When a neutral Sn vacancy defect in SiSn2Sr6 [P31m] (periodic cell with 27 atoms) is calculated with LAK, the total spin magnetic moment of the cell is 2 Bohr magnetons and the maximum local spin moment is 0.059 Bohr magnetons.
We ran N12 on a neutral interstitial Li atom in cotunnite-type Cl2Eu (periodic cell with 24 atoms) and found that its total spin magnetic moment of the cell is 56.95 Bohr magnetons and its maximum local spin moment is 6.816 Bohr magnetons.
When Ir substituting for Ni (site 1 of 2) in Ni4ZnO8 [R-3m] (1 in 8) is calculated with r2SCAN meta-GGA (remark: not the ground state; doubtful), the total spin magnetic moment of the cell is 2.985 Bohr magnetons and the maximum local spin moment is 1.675 Bohr magnetons.
We ran r2SCAN meta-GGA on Fe6Si [R-3m] and found that its total spin magnetic moment of the cell is 59.4 Bohr magnetons and its maximum local spin moment is 2.703 Bohr magnetons.
We ran WC on an Ag dopant on a Ti site in O2Ti-II [Pbcn] (doped with 12.5% silver) (remark: doubtful: the moment doesn't fit the electron count, so bands are partly filled on this k-mesh) and found that its total spin magnetic moment of the cell is 0.723 Bohr magnetons and its maximum local spin moment is 0.220 Bohr magnetons.
When a K dopant on a La site in monoclinic LaO4Ta (substitution level 1/4) is calculated with DFT (PBEsol), the total spin magnetic moment of the cell is 2 Bohr magnetons and the maximum local spin moment is 0.380 Bohr magnetons.
We ran r2SCAN meta-GGA on a Sn dopant on a Ga site in GaNbO4 [C2/m] (substitution level 1/6) and found that its total spin magnetic moment of the cell is 1 Bohr magnetons and its maximum local spin moment is 0.217 Bohr magnetons.
When an In dopant on a Ge site (site 3 of 3) in gamma-Ge4O9Pb (substitution level 1/8) is calculated with r2SCAN meta-GGA, the total spin magnetic moment of the cell is 1 Bohr magnetons and the maximum local spin moment is 0.146 Bohr magnetons.
When a vanadium dopant on an Y site in CaO4Y2 [Fd-3m] (substitution level 1/16) is calculated with r2SCAN+rVV10, the total spin magnetic moment of the cell is 2 Bohr magnetons and the maximum local spin moment is 1.689 Bohr magnetons.
We ran DFT (PBEsol) on a Ga dopant on a Co site in melilite CoGe2O7Sr2 (substitution level 1/4) (remark: doubtful: the moment doesn't fit the electron count, so bands are partly filled on this k-mesh) and found that its total spin magnetic moment of the cell is 8.963 Bohr magnetons and its maximum local spin moment is 2.391 Bohr magnetons.
We ran vdW-DF2 on a Pt dopant on a Ru site (7-fold site) in Co4Ge2Ru3Si2 [P3m1] (substitution level 1/9) (remark: doubtful) and found that its total spin magnetic moment of the cell is 3.26 Bohr magnetons.
When a S dopant on a Se site (site 3 of 4) in Mn3Se4Te2 [P3m1] (substitution level 1/16) is calculated with HSE06 hybrid DFT, the total spin magnetic moment of the cell is 37.11 Bohr magnetons and the maximum local spin moment is 3.884 Bohr magnetons.
When a neutral Sc vacancy defect (site 1 of 3) in N8Sc5Y3 [C2/m] (periodic cell with 32 atoms) is calculated with r2SCAN meta-GGA (remark: doubtful: the moment doesn't fit the electron count, so bands are partly filled on this k-mesh), the total spin magnetic moment of the cell is 2.804 Bohr magnetons and the maximum local spin moment is 0.466 Bohr magnetons.
When a neutral interstitial O atom in Fe3Ge2La [P63/mmc] (periodic cell with 36 atoms) is calculated with HSE06 hybrid DFT (remark: doubtful), the total spin magnetic moment of the cell is 47.94 Bohr magnetons.
When a S dopant on a Cl site in Br2Cl2Re [Immm] (substitution level 1/12) is calculated with DFT-LDA, the total spin magnetic moment of the cell is 1.002 Bohr magnetons and the maximum local spin moment is 0.810 Bohr magnetons.
When a neutral Li vacancy in Li2VF6 [P42/mnm] (36-atom cell) is calculated with PBEsol+U, the total spin magnetic moment of the cell is 3 Bohr magnetons and the maximum local spin moment is 0.968 Bohr magnetons.
We ran TM on a neutral Y vacancy defect in N2OTaY [Pmc21] (periodic cell with 40 atoms) and found that its total spin magnetic moment of the cell is 3 Bohr magnetons and its maximum local spin moment is 0.452 Bohr magnetons.
When a Li dopant on a Hg site (site 2 of 2) in Hg2MgS4Zn [P3m1] (substitution level 1/8) is calculated with DFT-LDA (remark: doubtful), the total spin magnetic moment of the cell is 0.493 Bohr magnetons and the maximum local spin moment is 0.059 Bohr magnetons.
When a Ni dopant on a Hg site in zinc blende HgSe [F-43m] (substitution level 1/16) is calculated with DFT (PBEsol) (remark: doubtful: the moment doesn't fit the electron count, so bands are partly filled on this k-mesh), the total spin magnetic moment of the cell is 0.963 Bohr magnetons and the maximum local spin moment is 0.593 Bohr magnetons.
We ran MS1 on a neutral Sc interstitial in ScNbPt2Sn2 [Pmn21] (24-atom cell) and found that its total spin magnetic moment of the cell is 2.988 Bohr magnetons and its maximum local spin moment is 1.247 Bohr magnetons.
When K substituting for Ba (8-fold site) in Ba3Mn2S6 [Fmmm] (1 in 9) is calculated with HSE06 hybrid DFT, the total spin magnetic moment of the cell is 23.8 Bohr magnetons and the maximum local spin moment is 3.892 Bohr magnetons.
When neutral antisite Ag on the Rh sublattice in AgF4Rh [P21/c] (periodic cell with 24 atoms) is calculated with r2SCAN meta-GGA, the total spin magnetic moment of the cell is 1.927 Bohr magnetons and the maximum local spin moment is 0.422 Bohr magnetons.
When a P dopant on a Te site (site 2 of 2) in Cd5S4Te2Zn [P3m1] (substitution level 1/8) is calculated with r2SCAN meta-GGA (remark: doubtful: the moment doesn't fit the electron count, so bands are partly filled on this k-mesh), the total spin magnetic moment of the cell is 0.556 Bohr magnetons and the maximum local spin moment is 0.120 Bohr magnetons.
We ran DFT (PBEsol) on a Pd dopant on a Ta site in O5Ta2 [Cmmm] (doped with 12.5% palladium) and found that its total spin magnetic moment of the cell is 0.924 Bohr magnetons and its maximum local spin moment is 0.199 Bohr magnetons.
When H substituting for O in AuOCl [R-3] (1 in 12) is calculated with PBEsol+D3, the total spin magnetic moment of the cell is 0.999 Bohr magnetons and the maximum local spin moment is 0.192 Bohr magnetons.
We ran r2SCAN+rVV10 on neutral antisite Te on the As sublattice in AsCrTe [P213] (periodic cell with 24 atoms) and found that its total spin magnetic moment of the cell is 24.98 Bohr magnetons and its maximum local spin moment is 3.221 Bohr magnetons.
We ran r2SCAN meta-GGA on a B dopant on a C site in CMgN2 [P63/mmc] (doped with 25% boron) (remark: doubtful: the moment doesn't fit the electron count, so bands are partly filled on this k-mesh) and found that its total spin magnetic moment of the cell is 0.866 Bohr magnetons and its maximum local spin moment is 0.260 Bohr magnetons.
We ran DFT (PBEsol) on a neutral Mo vacancy defect in FeIr6Mo [P4/mmm] (periodic cell with 32 atoms) (remark: not the ground state; doubtful) and found that its total spin magnetic moment of the cell is 11.93 Bohr magnetons.
When a Sb dopant on a Mg site in double perovskite Ba2MgMoO6 (substitution level 1/4) is calculated with BLYP, the total spin magnetic moment of the cell is 2.926 Bohr magnetons and the maximum local spin moment is 0.707 Bohr magnetons.
When a neutral In vacancy defect (next to 4 P) in Ga4In2P5Sb [Cm] (periodic cell with 36 atoms) is calculated with r2SCAN meta-GGA (remark: doubtful: the moment doesn't fit the electron count, so bands are partly filled on this k-mesh), the total spin magnetic moment of the cell is 0.558 Bohr magnetons and the maximum local spin moment is 0.076 Bohr magnetons.
When a Fe dopant on a P site in Mg2N3P [Cmc21] (substitution level 1/6) is calculated with r2SCAN+rVV10, the total spin magnetic moment of the cell is 3 Bohr magnetons and the maximum local spin moment is 2.252 Bohr magnetons.
We ran DFT (PBEsol) on a neutral interstitial C atom in Co7Mn [Fm-3m] (periodic cell with 32 atoms) (remark: doubtful) and found that its total spin magnetic moment of the cell is 44.51 Bohr magnetons.